DFT results

C11H17NO2 (space group P2_1)
functional: HSE06
calculated band-gap energy: 5.23 eV

C32H30Cl4N4O4 (space group P-1)
functional: HSE06
calculated band-gap energy: 4.73 eV

Rb2HfSi2O7 (space group P2_1/m)
functional: HSE06
calculated band-gap energy: 6.51 eV

Li2CaPuS4 (space group I-4m2)
functional: r²SCAN
calculated band-gap energy: 0.95 eV

SrHf4Se8 (space group R-3m)
functional: HSE06
calculated band-gap energy: 0.00 eV

NaAg2Bi3S6 (space group C2/m)
functional: r²SCAN
calculated band-gap energy: 1.01 eV

NaLi2Sc3S6 (space group C2/m)
functional: HSE06
calculated band-gap energy: 2.61 eV

AgFeMo2O8 (space group C2/c)
functional: r2SCAN+U
calculated band-gap energy: 1.84 eV

FrNaFe2Cl8 (space group C2/m)
functional: r2SCAN+U+rVV10
calculated band-gap energy: 2.73 eV

BiNbO4 (space group C2/c)
functional: HSE06
calculated band-gap energy: 3.33 eV
experiment: BiNbO4 (phase not stated): band gap 2.6 eV

Cu6RhF12 (space group R-3)
functional: HSE06
calculated band-gap energy: 0.00 eV

Ag3CuSb3Se8 (space group R-3m)
functional: HSE06
calculated band-gap energy: 0.00 eV

C13H8AgF3N4O3S2 (space group P-1)
functional: HSE06
calculated band-gap energy: 2.83 eV

Mg6MnN5 (space group P6_3/mcm)
functional: HSE06
calculated band-gap energy: 2.60 eV

Ba4Cr2US9 (space group P321)
functional: HSE06
calculated band-gap energy: 2.16 eV

BaSrGa3 (space group Cmcm)
functional: r²SCAN
calculated band-gap energy: 0.00 eV